Calculated properties

wurtzite GaN in P63mc, pair made of a calcium atom occupying a gallium lattice site and the nitrogen vacancy (Ca_Ga–V_N), charge +1, spin 1/2, about Cs symmetry, nucleus: Ga with 4 N at 1.93 to 1.99 Å, 3.04 Å from the atom with the most spin, mean of 2 alike / HSE (remark: rough, as it's sensitive to the k-mesh; the isotropic part lacks core polarization) / isotropic ⁶⁹Ga hyperfine coupling a: 29.6 MHz / axial ⁶⁹Ga hyperfine coupling b (A∥ = a + 2b): 1.71 MHz
monoclinic Ga2O3, pair made of a zinc atom occupying a gallium lattice site and a hydrogen interstitial (Zn_Ga–H_i), charge +1, spin 1/2, on the Ga site with 4 O at a mean 1.84 Å, about C1 symmetry, nucleus: Ga with 6 O at 1.92 to 2.06 Å, 2.04 Å from the atom with the most spin / HSE (remark: the isotropic part lacks core polarization) / isotropic ⁶⁹Ga hyperfine coupling a: -46.4 MHz / axial ⁶⁹Ga hyperfine coupling b (A∥ = a + 2b): -0.18 MHz